First-principles data

- amorphous InGaZnO4, Zn atom (bonded to 5 O; 3.73 Å from the defect) at an O vacancy (charge +2; the missing O was bonded to 2 In, 1 Ga and 1 Zn; nearest metals Ga at 2.2 Å, Zn at 2.4 Å, In at 2.4 Å, In at 3.0 Å and Zn at 3.4 Å): HSE06 on r2SCAN geometries (remark: such values missed their lab check; a learned potential made the glass) ⁶⁷Zn NMR quadrupolar coupling parameter C_Q 16.5 MHz